Computed values

- In2Ga2S3Te (Pm), Pb substituting for In (6-fold site), 1 in 8: AM05 net spin moment of the cell 0.996 μB, largest spin moment on one atom 0.173 μB
- Rh$_{3}$Pt$_{5}$ intermetallic (I4/mmm), Ni$_\text{Pt}$ (next to 6 Pt and 6 Rh), on 1 of 20 sublattice sites: r2SCAN (remark: doubtful) net spin moment of the cell 13.83 μB
- rubidium vanadium manganese fluoride Rb$_{2}$VMnF$_{6}$ (Fm-3m), Ti$_\text{V}$, on 1 of 4 sublattice sites: PBEsol net spin moment of the cell 9 μB, largest spin moment on one atom 4.359 μB
- wolframite-type indium vanadate (P2/c), Zr$_\text{In}$, on 1 of 4 sublattice sites: PBEsol+U net spin moment of the cell 1 μB, largest spin moment on one atom 0.971 μB
- Ba2MnS3 (Pnma), Al substituting for Mn, 25% Al: PBEsol+SOC (remark: not the ground state; doubtful: the moment doesn't fit the electron count, so bands are partly filled on this k-mesh) net spin moment of the cell 14.38 μB, largest spin moment on one atom 4.089 μB, largest orbital moment on one atom, in size 0.016 μB
- indium disilicate (In$_{2}$Si$_{2}$O$_{7}$) (C2/m), Fe$_\text{Si}$, on 1 of 8 sublattice sites: r2SCAN net spin moment of the cell 4 μB, largest spin moment on one atom 3.035 μB
- SrZnO2 (R-3m), N substituting for O, 1 in 14: AM05 net spin moment of the cell 1 μB, largest spin moment on one atom 0.734 μB
- Al1 In6 P5 Sb2 (R3m), neutral V$_\text{Sb}$ (next to 1 Al and 3 In), periodic cell with 42 atoms: PBEsol (remark: doubtful: the moment doesn't fit the electron count, so bands are partly filled on this k-mesh) net spin moment of the cell 0.708 μB, largest spin moment on one atom 0.058 μB